Q: What does r2SCAN ΔSCF on r2SCAN+rVV10 geometries give for a surface Ru atom (bonded to 9 Ru, and to C of the adsorbate; 1.1 Å below the adsorbate-free surface's top heavy atom) beside reacted GaEt3 (split into C4H10Ga (on Ru) and C2H5 (on Ru)) on Ru(0001) slab with an ordered (2×2) overlayer of O adatoms in threefold hcp positions (¼ monolayer) (surface concentration Γ = 0.99 nm⁻²) (remark: its lab check passed, but had no case like this; other products may be lower)?
A: The core-level Ru 3d5/2 binding energy (from the Fermi level, calibrated to one measured line) is 279.57 eV, the core-level Ru 3d5/2 binding-energy shift (relative to the substrate's own line) is -0.43 eV, the initial-state part of the Ru 3d5/2 shift (relative to the substrate's own line) is -0.37 eV and the final-state (screening) part of the Ru 3d5/2 shift (relative to the substrate's own line) is -0.06 eV.